* LiTlHfF6 (P312, No. 149): r²SCAN crystallographic density Dx 5.479 g/cm3, average nearest-neighbor distance 2.098 Å, cell parameter a 5.395 Å, unit-cell parameter c 6.057 Å, ⟨dNN⟩ (Hf site, 6-fold coordination) 2.004 Å
* Cs6Au2IBr3 (C2): HSE crystallographic density Dx 4.140 g/cm3, average nearest-neighbor distance 3.677 Å, cell parameter a 9.146 Å, unit-cell parameter b 15.86 Å, unit-cell parameter c 9.139 Å, β (conventional cell) 109.5 degrees
* Heusler MnCo2Si (Fm-3m), +4.5% biaxial strain in the (110) plane: r²SCAN crystallographic density Dx 7.229 g/cm3, average nearest-neighbor distance 2.400 Å, distance from cobalt to the closest atom in its first coordination shell 2.392 Å, maximum first-shell bond length around cobalt 2.543 Å, out-of-plane strain normal to (110) -2.923 %
* Sr3AgPd2Zn3Ga3 (Cm, No. 8): r²SCAN crystallographic density Dx 5.917 g/cm3, average nearest-neighbor distance 2.719 Å, cell parameter a 7.657 Å, unit-cell parameter b 13.24 Å, unit-cell parameter c 6.039 Å, β (conventional cell) 115.0 degrees